r²SCAN predicts that a Zn atom (neighbours O at 1.85, 1.90 and 1.93 Å; nearest metal Ga at 3.11 Å; 2.38 Å from the defect) at interstitial H (charge +1; as a hydroxyl; nearest metals Zn at 2.4 Å, Ga at 2.4 Å, In at 2.7 Å, Zn at 3.1 Å and In at 3.1 Å) in amorphous In-Ga-Zn oxide (In:Ga:Zn = 1:3:2) (remark: not checked against measurements; a learned potential made the glass; without the cell's charged background, about 0.2 eV higher per unit of positive charge; with the core hole its sign may differ) has an initial-state contribution to the Zn 1s binding energy shift from the average over Zn atoms in the defect-free film of 0.91 eV and a Zn 1s binding energy shift in the initial-state approximation, relative to the same atom without the defect of 1.03 eV.
r2SCAN+rVV10 on rescaled r2SCAN geometries predicts that F trapped at a vacancy of Ti in titanium aluminide (TiAl) in P4/mmm, No. 123 (remark: not checked against measurements; run without spin, though r2SCAN would give the crystal moments) has a common logarithm of the vacancy content per matrix atom that puts half of the F in F–vacancy complexes at 100 °C of -15.8, a common logarithm of the vacancy content per matrix atom that puts half of the F in F–vacancy complexes at 400 °C of -9.2 and a common logarithm of the vacancy content per matrix atom that puts half of the F in F–vacancy complexes at 800 °C of -6.2.
ωB97M-V/SMD//B3LYP-D4 predicts that the aqueous reaction H3PO4 + B(OH)2(OB(OH)2) → P(O)(OH)2(OB(OH)2) + B(OH)3 (undissociated molecules at 1 mol/L in pure water, no explicit solvent) (remark: checked against only a few measurements) has a ΔrG(25 °C) of -1.3 kJ mol⁻¹ and a change in electronic energy on reaction of -3.0 kJ mol⁻¹.
rev-vdW-DF2 gives the surface reaction Rh(CH3CH(CH2)CH3)Cl2(ads) → RhCl2(ads) + CH3CH(CH2)CH3(ads) on RhAl(110) with mixed Al/Rh termination (remark: this method puts whole depositions too far uphill) a ΔrE for separately adsorbed species of -0.16 eV.
HSE06-D3(BJ) on r2SCAN+rVV10 geometries predicts that single-layer MoS2 stacked on polar single-layer CuInP2Se6 (2x2 on 1x1, misfit strain in the polar layer, difference between its polarization states, P toward MoS2 minus P away) (remark: not checked against measurements) has a variation of the out-of-plane electrostatic potential step Δφ (upper vacuum minus lower vacuum) of 0.747 V.
LAK on r2SCAN geometries gives a Zn atom (with a share of the trapped electrons; neighbours O at 1.85 and 2.05 Å; nearest metal In at 2.53 Å; 2.18 Å from the defect) at an O vacancy (charge 0; the missing O was bonded to 1 In and 2 Zn; nearest metals In at 2.0 Å, Zn at 2.2 Å, Zn at 2.6 Å, Ga at 3.1 Å and Ga at 3.3 Å) in amorphous InGaZnO4 of low density (4.75 g/cm³) (remark: such values missed their lab check; a learned potential made the glass; includes a lasting rearrangement of the glass; the sign means little, as η is near 1) a ⁶⁷Zn NQCC (C_Q) of 46.4 MHz and an asymmetry parameter η of the electric field gradient tensor of 0.85.
r2SCAN+rVV10 predicts that tetragonal P42/nmc HfO2 with La and Mo substituting 12.5% and 6.25% of the cations, respectively (cell and ions relaxed to zero stress, single Hf26La4Mo2O64 SQS cell) (remark: the tetragonal cell is distorted, and is tetragonal only on average) has an effective coordination number of oxygen of 3.0 and a mean O bond length of 2.110 Å.
r2SCAN-D4//ωB97X-D3(BJ) gives the gas-phase dissociative electron attachment e⁻ + FeCpH(CO)2 → FeH(CO)2⁻ + Cp (remark: not checked against measurements; the double hybrid and the other functionals disagree) a minimum energy thermochemically required for the reaction at 0 K of 2.43 eV.
r2SCAN+rVV10 gives the reaction Hf(OiPr)* + 3 Cl* → Hf vacancy + HfCl3(OiPr)(g) at a top Hf atom (originally bonded to 4 O and 3 Cl) on chlorinated monoclinic HfO2(-111), with 9.2 Cl per nm² (1.31 nm² cell) (remark: not checked against measurements; a state may be metastable; includes the strain of a crowded layer; may include a rearrangement of the surface) an energy to desorb the etch product of 1.90 eV.
transition-state theory on RPBE with r2SCAN+rVV10's prefactor predicts that Cu on W(110)-supported pseudomorphic bilayer Ag (one adatom) (remark: not checked against measurements; the added element's arrangement is assumed) has a per-path rate constant for hopping in the lowest-barrier direction at 25 °C of 2.2e+09 s⁻¹, a per-path rate constant for hopping in the lowest-barrier direction at 100 °C of 9.3e+09 s⁻¹, a per-path rate constant for hopping in the lowest-barrier direction at 250 °C of 4.9e+10 s⁻¹ and a per-path rate constant for hopping in the lowest-barrier direction at 400 °C of 1.2e+11 s⁻¹.
LDA predicts that ZrO2:(Ga,F) in the polar Pca2₁ phase, 3.12% cation-site Ga and 1.56% anion-site F (0 GPa, one Zr31GaO63F quasirandom supercell, spatially uniform +P to −P switching, tetragonal pathway) (remark: the same calculation in r2SCAN+rVV10 missed its lab check; real films switch at far lower fields) has a forward intrinsic coercive field (maximum-slope estimate from the switching path) of 9.1 MV/cm and an intrinsic coercive field from the maximum slope of the switching path, backward of 7.9 MV/cm.
GGA-PBEsol predicts that monolayer SnS in the SnS-type structure (at +2% strain along the armchair axis with the other axis held, in a form with the polar displacement turned along the zigzag axis, on the polar form's lattice) (remark: not checked against measurements) has an energy difference ΔE relative to the polar phase of 11.45 meV per 4-atom cell.
one-shot HSE06 on r2SCAN+rVV10 orbitals and geometries predicts that a free-standing (110) slab of tetragonal (P42/nmc) Hf0.5Zr0.5O2 with 4 cation layers (2 O replaced (2 F for each) per 26 Å² surface cell per side, layer-by-layer Hf/Zr ordering, indices of the 3.6 × 3.6 × 5.2 Å bulk cell) (remark: not checked against measurements; the film left that phase as it relaxed, and what it became depends on the search; the k-mesh can miss a band edge) has an ionization energy averaged over both surfaces of 8.51 eV, a χ (mean of both faces) of 2.82 eV and a calculated band gap (counting any surface states) of 5.68 eV.
optB88-vdW//rev-vdW-DF2 predicts that the reaction RuO(Me-amd)* → Ru(Me-amd)* + O* on Ru(10-11) (Me-amd: N,N'-dimethylacetamidinate) (remark: this method puts whole depositions too far uphill) has a ΔrE for separately adsorbed species of 0.04 eV.
GGA-PBEsol gives Mn replacing Cu at the (101)[010] STGB in θ-CuAl2 (0.92 nm² per solute atom) (remark: not checked against measurements; a lower structure of the clean boundary exists) a segregation energy at the most stable site, relative to a substitutional site in bulk CuAl2 (negative = favorable segregation) of -0.10 eV.
HSE06-D3//r2SCAN+rVV10 gives SiMe3Cl adsorbed on bare Si0.5Ge0.5(100), with buckled dimers (p(2×2)) (coverage 0.82 per nm², intact) (remark: the same calculation in r2SCAN+rVV10 missed its lab check; one random arrangement of the alloy; at best metastable, as a reacted form is lower in r2SCAN+rVV10) an energy of adsorption, negative when adsorption is favorable of -0.81 eV.